{"formula": "hydroxylated α-cristobalite SiO₂(101) (single silanols, 4.9 OH/nm²)", "case": "band of the O-H stretch of OH bonded to Si (the lower in wavenumber of 2 such; one mode per cell) at the reacting site after the step Y-O-H* + HfCl4 → Y-O-HfCl3* + HCl (earlier: YCp3 binds at O-H and loses Cp as CpH, then H2O replaces the grafted group's Cp with OH, releasing CpH (twice)), cell area 1.6 nm²", "xc": "GGA-PBEsol", "remark": "not checked against measurements; another conformer than in r2SCAN+rVV10; one OH had gained or lost an atom beforehand, which the equation doesn't show; the product may have lower forms; rough, from few k-points", "in-plane infrared intensity Ix + Iy per cell [km/mol]": 74}